Calculated properties

| compound | symmetry | case | theory | remark | result |
|---|---|---|---|---|---|
| an intermediate of the gas-phase silylation Mo(N(CH3)2)4 + SiH2Cl2 → Mo(N(CH3)2)3(SiHCl2) + HN(CH3)2 | - | singlet, whose only reacting bonds are the old Mo-N and the new H-N | PW6B95-D3(BJ)//ωB97X-D3(BJ) | not checked against measurements | H − H(separated reactants) at 298 K 59.3 kJ/mol |
| amorphous phase of In-Ga-Zn-O with 3:2:1 cation stoichiometry | - | nearest metal to an H on metal at interstitial H (charge -1) | HSE06 ΔSCF on r²SCAN geometries | not checked against measurements; a learned potential made the glass; some sites aren't minima in HSE06; some sites include a lasting rearrangement of the glass; most sites probably have a lower form | dispersion (1 s.d.) of indium 3d core-level shifts among the 16 such sites occupied by indium 0.35 eV |
| nitrogen on the oxygen site near the interface of a-HfO2 on a-SiO2 | - | interface 1, depth 1.3 Å into a-HfO2, 3 hafnium neighbors | DFT (r2SCAN) | one site in one model; includes a wider rearrangement of the stack; not converged with the cell's size; the same calculation in HSE06 missed its lab check | effective U for charge state +1 -0.58 eV; effective U for charge state 0 0.08 eV |
| non-crystalline Hf2Si2O5N2 | - | reaction Hf-O + HCl → Hf-Cl + H-O of one molecule with one Hf-O bond, average of 3 typical bonds | r²SCAN on r²SCAN+rVV10 geometries | the same calculation in r2SCAN+rVV10 missed its lab check on reaction energies; a learned potential made the glass; the search is unsure in glasses with a metal; many such bonds gave no path; at some sites the attacked bond doesn't fully break; at some sites it includes a lasting rearrangement of the glass | reaction energy ΔE referenced to the isolated molecule and the bare glass, negative if favorable 0.48 eV |
| cubic diamond (carbon) | - | Vac(C)-S(C) pair, total magnetic moment 1 μB for q = -1 and 0 μB for q = -2 | DFT (r2SCAN) | such energies were too low in their lab check | E_em for electron capture at q = -1 (vertical, if radiative) 0.19 eV; vertical defect-to-conduction-band transition energy, initial charge -2 0.52 eV; vertical emission energy for radiative capture of a hole by the defect in charge state -2 3.83 eV; vertical optical ionization energy, hole to the valence band, initial charge state -1 4.16 eV |
| amorphous indium zinc oxide with an atomic In:Zn ratio of 1:5 | - | O atom (bonded to 1 In and 3 Zn; to 1 In and 4 Zn without the defect; 2.14 Å from the defect) at an O vacancy (charge +2; the missing O was bonded to 4 Zn; nearest metals Zn at 1.9 Å, Zn at 2.0 Å, Zn at 2.1 Å, Zn at 2.9 Å and Zn at 3.3 Å) | DFT (r2SCAN) | not checked against measurements; a learned potential made the glass; without the cell's charged background, about 0.2 eV higher per unit of positive charge; with the core hole its sign may differ | initial-state ΔBE(O 1s) vs. the O mean in the defect-free film -0.44 eV; initial-state contribution to the O 1s binding energy shift, referenced to the same atom with no defect present 0.23 eV |
| ZrSiO4 (zirconium silicate) | I41/amd, tetragonal | P(Si), net spin moment: 1 μB for charge 0, 0 μB for charge -1, metastable defect configuration for charge 0 | DD-r²SCAN + one-dimensional multiphonon theory with HSE06 coupling | one charge is never the lowest (negative U); it has rearranged away from the named sites; a lower electronic state was found; one vibration describes it poorly; near or past the s-wave limit, so it only shows fast capture; such values missed their lab check badly, and real capture can be far faster | direct multiphonon-emission cross section for conduction-band electron capture at 300 K, q = 0 9.1e-13 cm² |
| α-cristobalite SiO2(101) with 4.9 single silanols per nm² | - | band of the O-H stretch of weakly hydrogen-bonded OH bonded to Ru and Si (one mode per cell) at the reacting site after the step O-Ru(EtCp)* + N2H4 → O-Ru(NHNH2)* + EtCpH (earlier: Ru(EtCp)(dmpd) binds at O-H and loses dmpd as Hdmpd; dmpd = 2,4-dimethylpentadienyl), 1.6 nm² cell | r²SCAN+rVV10 | not checked against measurements; the product may have lower forms | IR intensity per cell from the dynamic dipole normal to the surface 0.6 km/mol |